Simulation summary

Cd₄Hg₂S₅Te (space group C222, No. 21)
functional: HISS
calculated largest gap near EF: 1.656 eV
calculated energy gap between occupied and unoccupied states: 1.656 eV

HP3-SiS₂, Re(Si) center, 1 in 8
functional: HSE06 hybrid DFT
remark: doubtful
calculated largest gap near EF: 1.651 eV

In₈Te₃Se₄S (space group Pm, No. 6), As(Te) center (site 1 of 3), 1 in 6
functional: HSE06+D3(BJ)
calculated largest gap near EF: 0.726 eV
calculated energy gap between occupied and unoccupied states: 0.000 eV

CuZrI₆ (space group C2, No. 5), Va(I)× center (next to 1 Zr), 32-atom cell
functional: B1WC
calculated largest gap near EF: 1.351 eV
net spin magnetisation per cell: 3 μB
maximum local spin moment: 0.335 μB

MgS₂O₇ (space group P1̄, No. 2), Ca(Mg) center (site 1 of 2), 1 in 4
functional: DFT (PBEsol)
calculated largest gap near EF: 5.674 eV
calculated energy gap between occupied and unoccupied states: 5.674 eV

GeS₂ (space group Fdd2, No. 43)
functional: ωB97X
calculated largest gap near EF: 8.615 eV
calculated energy gap between occupied and unoccupied states: 8.615 eV
experimental value: GeS2 (phase not stated): band gap = 3.4 eV

MgZn2Te3 (space group Cmc21)
functional: HSE06 hybrid DFT
calculated largest gap near EF: 2.396 eV
calculated energy gap between occupied and unoccupied states: 2.396 eV

AlB2N3 (space group Pm), neutral Al vacancy (site 1 of 2), 48-atom cell
functional: r²SCANh
remark: doubtful
calculated largest gap near EF: 1.913 eV